Calculated properties

pristine MgO(100), ordered monolayer of the phosphonic acid C6H7O3P (R-PO(OH)2 → RPO3H* + H*, R = phenyl, H* on a surface anion), packing density 3.79 molecules/nm², 2 per supercell by rev-vdW-DF2 (remark: this kind of calculation missed its lab check; such tilts were far too large; protons moved, so the layer isn't quite the equation's product; the molecules pull a cation off the surface, and may etch it) -> mean tilt of the tails from the surface normal 17 degrees
bare Al(111) substrate, ordered monolayer of the thiol C7H8S (R-SH → RS* + ½ H2, R = benzyl), packing density 4.84 molecules/nm², 2 per supercell by rev-vdW-DF2 (remark: this kind of calculation missed its lab check; such tilts were far too large) -> mean tilt of the tails from the surface normal 15.5 degrees
clean rutile TiO₂(110) slab, ordered monolayer of the thiol C6H6S (R-SH → RS* + H*, R = phenyl, H* on a surface anion), packing density 3.49 molecules/nm², 2 per supercell by rev-vdW-DF2 (remark: this kind of calculation missed its lab check; sensitive to the slab's thickness; such tilts were far too large; protons moved, so the layer isn't quite the equation's product) -> mean tilt of the tails from the surface normal 48.5 degrees
4H-SiC(0001):OH, with a 1:1 ratio of OH to top-layer Si atoms, ordered monolayer of the silanetriol C6H8O3Si (O-H* + R-Si(OH)3 → O-Si(OH)2R* + H2O, R = phenyl), packing density 4.07 molecules/nm², 2 per supercell by rev-vdW-DF2 (remark: this kind of calculation missed its lab check; on the hexagonally stacked one of this polytype's two terraces; such tilts were far too large; the silanes aren't cross-linked) -> mean tilt of the tails from the surface normal 29 degrees
pristine AlN(101̄0), ordered monolayer of the sulfonic acid C12H26O3S (R-SO3H → RSO3* + H*, R = dodecyl, H* on a surface anion), packing density 4.32 molecules/nm², 2 per supercell by rev-vdW-DF2 (remark: this kind of calculation missed its lab check; such tilts were far too large) -> mean tilt of the tails from the surface normal 39.5 degrees
unpassivated θ-TaN(0001), Ta-terminated, ordered monolayer of the carboxylic acid C13H26O2 (R-COOH → RCOO* + ½ H2, R = dodecyl), packing density 5.38 molecules/nm², 2 per supercell by rev-vdW-DF2 (remark: this kind of calculation missed its lab check; such tilts were far too large; a carboxylate has bent over, and binds through its carbon too) -> mean tilt of the tails from the surface normal 28.5 degrees
bare rutile GeO2(110), ordered monolayer of the sulfonic acid C10H5F17O3S (R-SO3H → RSO3* + H*, R = 1H,1H,2H,2H-perfluorodecyl, H* on a surface anion), 2.24 molecules per nm², 2 per cell by rev-vdW-DF2 (remark: this kind of calculation missed its lab check; sensitive to the slab's thickness; such tilts were far too large) -> mean tilt of the tails from the surface normal 53 degrees
pristine RuO₂(110), ordered monolayer of the phosphonic acid C8H19O3P (R-PO(OH)2 → RPO3H* + H*, R = octyl, H* on a surface anion), packing density 5.1 molecules/nm², 2 per supercell by rev-vdW-DF2 (remark: this kind of calculation missed its lab check; r2SCAN+rVV10's magnetism here may be an artefact; such tilts were far too large; not every molecule is bonded to the surface; protons moved, so the layer isn't quite the equation's product; without spin, though the layer may be magnetic) -> mean tilt of the tails from the surface normal 24.5 degrees
bare tetragonal SrTiO3(001), TiO2-ended, ordered monolayer of the amine C10H6F17N (R-NH2 → RNH2*, R = 1H,1H,2H,2H-perfluorodecyl), packing density 2.2 molecules/nm², 2 per supercell by rev-vdW-DF2 (remark: this kind of calculation missed its lab check; such tilts were far too large) -> mean tilt of the tails from the surface normal 57 degrees
bare Cu(110) substrate, ordered monolayer of the phosphonic acid C10H6F17O3P (R-PO(OH)2 → RPO3H* + ½ H2, R = 1H,1H,2H,2H-perfluorodecyl), packing density 3.19 molecules/nm², 2 per supercell by rev-vdW-DF2 (remark: this kind of calculation missed its lab check; such tilts were far too large) -> mean tilt of the tails from the surface normal 40.5 degrees
hydroxylated rutile SnO2(110), with 4.7 terminal OH and 4.7 bridging OH per nm², ordered monolayer of the aminosilane C16H37NSi (O-H* + R-SiMe2(NMe2) → O-SiMe2R* + HNMe2, R = dodecyl), packing density 3.11 molecules/nm², 2 per supercell by rev-vdW-DF2 (remark: this kind of calculation missed its lab check; sensitive to the slab's thickness; such tilts were far too large) -> mean tilt of the tails from the surface normal 51 degrees
pristine GaN(101̄0), ordered monolayer of the carboxylic acid C12H24O3 (R-COOH → RCOO* + H*, R = 11-hydroxyundecyl, H* on a surface anion), packing density 4.06 molecules/nm², 2 per supercell by rev-vdW-DF2 (remark: this kind of calculation missed its lab check; such tilts were far too large) -> mean tilt of the tails from the surface normal 46 degrees
bare Ru(0001) substrate, ordered monolayer of the thiol C6HF5S (R-SH → RS* + ½ H2, R = pentafluorophenyl), packing density 3.97 molecules/nm², 2 per supercell by rev-vdW-DF2 (remark: this kind of calculation missed its lab check; such tilts were far too large) -> mean tilt of the tails from the surface normal 2 degrees
adsorbate-free β-phase Ga₂O₃(010), ordered monolayer of the thiol C8H18S (R-SH → RS* + H*, R = octyl, H* on a surface anion), packing density 4.37 molecules/nm², 3 per supercell by rev-vdW-DF2 (remark: this kind of calculation missed its lab check; such tilts were far too large) -> mean tilt of the tails from the surface normal 41.3 degrees
bare Ir(111) substrate, ordered monolayer of the carboxylic acid C8H8O2 (R-COOH → RCOO* + ½ H2, R = benzyl), packing density 4.49 molecules/nm², 2 per supercell by rev-vdW-DF2 (remark: this kind of calculation missed its lab check; such tilts were far too large) -> mean tilt of the tails from the surface normal 58.5 degrees
bare monoclinic ZrO2(001), ordered monolayer of the amine C10H6F17N (R-NH2 → RNH2*, R = 1H,1H,2H,2H-perfluorodecyl), 2.48 molecules per nm², 2 per cell by rev-vdW-DF2 (remark: this kind of calculation missed its lab check; such tilts were far too large; includes a rearrangement of the surface) -> mean tilt of the tails from the surface normal 52 degrees
clean α-Al₂O₃(0001) surface, ordered monolayer of the thiol C7H8S (R-SH → RS* + H*, R = benzyl, H* on a surface anion), packing density 3.41 molecules/nm², 2 per supercell by rev-vdW-DF2 (remark: this kind of calculation missed its lab check; such tilts were far too large) -> mean tilt of the tails from the surface normal 49 degrees
bare WC(0001), ending in W, ordered monolayer of the thiol C12H26S (R-SH → RS* + ½ H2, R = dodecyl), packing density 5.47 molecules/nm², 2 per supercell by rev-vdW-DF2 (remark: this kind of calculation missed its lab check; such tilts were far too large) -> mean tilt of the tails from the surface normal 28.5 degrees
adsorbate-free wurtzite-structure ZnO(101̄0), ordered monolayer of the thiol C6H5F9S (R-SH → RS* + H*, R = 1H,1H,2H,2H-perfluorohexyl, H* on a surface anion), packing density 2.39 molecules/nm², 2 per supercell by rev-vdW-DF2 (remark: this kind of calculation missed its lab check; such tilts were far too large) -> mean tilt of the tails from the surface normal 62.5 degrees
bare CoSi2(111), ending in a Si-Co-Si trilayer, ordered monolayer of the amine C10H6F17N (R-NH2 → RNH2*, R = 1H,1H,2H,2H-perfluorodecyl), 2.34 molecules per nm², 2 per cell by rev-vdW-DF2 (remark: this kind of calculation missed its lab check; such tilts were far too large) -> mean tilt of the tails from the surface normal 53.5 degrees
pristine RuAl(110), ordered monolayer of the phosphonic acid C8H19O3P (R-PO(OH)2 → RPO3* + H2, R = octyl), packing density 3.19 molecules/nm², 2 per supercell by rev-vdW-DF2 (remark: this kind of calculation missed its lab check; r2SCAN+rVV10's magnetism here may be an artefact; such tilts were far too large; the molecules pull a cation off the surface, and may etch it) -> mean tilt of the tails from the surface normal 56.5 degrees